Crystal & Space group & Functional & Remark & Enthalpy of mixing ΔH$_{mix}$ from the Fm-3m end members SnTe and SnSe [meV per atom] \\
\hline
ordered SnTe$_{0.5}$Se$_{0.5}$ & P4/mmm & DFT (PBE) & doubtful: the cell and its end members may not have kept one structure & 28.75 \\